Computed values

Compound	Space group	Theory	Average volume per atom [Å³/atom]
Y(SeO$_{3}$)F	P2$_{1}$/c	HSE06	13.7
La3Al4	Immm	r2SCAN	28.2